reaction Co(Me-amd)2(g) + 7/4 BH3(g) → Co(s) + 7/4 BH2N(C(CH3)(NCH3))(CH3)(g) + 1/4 N2(g) + CH4(g), Me-amd: N,N'-dimethylacetamidinate
functional: rev-vdW-DF2
remark: this method missed its lab check, putting depositions too far uphill
ΔE_rxn (electronic): -4.81 eV
free energy change of the reaction at 200 °C, 1 bar of each gas: -4.62 eV
free energy change of the reaction at 300 °C, 1 bar of each gas: -4.61 eV
free energy change of the reaction at 400 °C, 1 bar of each gas: -4.59 eV

Ta2C (P-3m1), Ca on Ta's site
functional: r2SCAN
Bader charge on Ca: 1.18 e
local magnetic moment on Ca: 0 μB
trace of the relaxation volume tensor: 6.6 Å^3
minimum Ca-C distance: 2.37 Å
minimum Ca-Ta distance: 2.99 Å